First-principles data

r²SCAN run on amorphous InGaZnO4, O atom (bonded to 1 In and 2 Ga; 2.96 Å from the defect) at interstitial H (charge -1; as a hydroxyl; nearest metals Ga at 2.2 Å, Ga at 2.5 Å, Ga at 2.7 Å, Zn at 2.8 Å and In at 3.0 Å) (remark: such values missed their lab check; a learned potential made the glass; metals trap two of the electrons, and in HSE06 such forms are almost never as stable as charge +1; includes a lasting rearrangement of the glass) finished: ¹⁷O quadrupolar coupling constant C_Q = 5.17 MHz, electric field gradient asymmetry parameter = 0.89